According to DFT-PBEsol, Cs$_2$TaBr$_6$ in Fm-3m (remark: without LO-TO splitting) has a highest optical phonon frequency at Γ of 206 cm-1.
At the DFT-PBEsol level, Ir3Co4 in R3m shows a net magnetic moment μ of 1.0 μB/atom.